Simulation summary

clean (0001)-oriented α-Al2O3 surface, surface Al atom (bonded to 5 O; 0.7 Å below the adsorbate-free surface's top heavy atom) beside reacted SiF2 (split into Si (on O) and 2 × F (on Al)), θ = 0.73 nm⁻² | r2SCAN ΔSCF on r2SCAN+rVV10 geometries (remark: its lab check passed, but had no case like this; other products may be lower) | Al 2p3/2 CLS relative to the substrate component: 0.07 eV | initial-state contribution to the Al 2p3/2 core-level shift relative to the substrate peak: -0.12 eV | relaxation contribution to the Al 2p3/2 chemical shift with respect to the substrate peak: 0.19 eV
alpha-quartz silicon dioxide [P3_221], Os atom occupying a Si lattice site (Os_Si), total magnetic moment 2 μB for q = +2 and 1 μB for q = +1 | HISS (remark: the spin is unsure; such barriers missed their lab check, and real ones can be far lower) | classical barrier for hole capture at charge state +1 (configuration-coordinate diagram): 0.00 eV | Eb (Marcus), hole capture, q = +1: 0.00 eV
process HF + Si(SiH3)3(SiH2OH) → SiH2F(OH) + SiH(SiH3)3 in the aqueous phase, solutes in molecular (undissociated) form, 1 M in pure water, implicit solvation only | ωB97M-V/SMD//B3LYP-D4 (remark: checked against only a few measurements; the continuum hydrates HF too weakly) | G(products) − G(reactants) at 25 °C: -138.2 kJ/mol | electronic reaction energy ΔE: -127.9 kJ/mol
non-crystalline In–Ga–Zn oxide with [In]:[Ga]:[Zn] = 2:1:1, O atom (bonded to 1 In, 1 Ga and 1 Zn; 2.96 Å from the defect) at an O vacancy holding one H (charge +1; as H on metal; the missing O was bonded to 2 In and 2 Zn; nearest metals Zn at 2.0 Å, In at 2.2 Å, In at 2.2 Å, Zn at 2.5 Å and Zn at 3.5 Å) | LAK on r2SCAN geometries (remark: such values missed their lab check; a learned potential made the glass) | ¹⁷O quadrupole coupling C_Q (eQV_zz/h): 3.24 MHz
TiN (titanium mononitride) [Fm-3m], kink in the [010]-oriented step on the (100) surface, unreconstructed, from the vicinal (21 -1 5) surface with kinks 10.5 Å apart and terraces 8.8 Å wide, mean of its two sorts of kink | DFT-PBEsol (remark: the same calculation in r2SCAN+rVV10 missed its lab check) | energy cost of forming a single kink: 547 meV
Au_Ti in a-Ti42C17N41, site-averaged | RPBE on r2SCAN geometries (remark: not checked against measurements; a learned potential made the glass; some hops differ from the host atom's; some hops don't start from their lowest state; sites were chosen for an easy hop of the host's atom) | binding energy with an adjacent titanium vacancy, positive when binding is favorable: 0.42 eV
substitutional N at the O site in amorphous In2O3, at the oxygen site whose three bonds to indium measured 2.09, 2.14 and 2.17 Å before defect formation | DD-PBE0 (remark: a learned potential made the glass; not checked against measurements, and a related check on crystals missed; one site in one model) | ΔE for filling V_O with ½N2 (q = +2 → -1, EF = E_CBM, negative if favorable): 2.39 eV
(Sc, Ta) co-doped anatase TiO2 (1 Sc_Ti + 1 Ta_Ti in 16 f.u.), most stable arrangement identified, unstressed, Pmm2 (No. 25), ideal anatase frame with a ≤ b | DFT (LDA) (remark: the same calculation in PBEsol on the r2SCAN+rVV10 structure missed its lab check) | optical dielectric constant along the a axis: 6.60 | electronic dielectric constant ε∞ along b: 6.58 | optical permittivity ε∞ along c: 5.99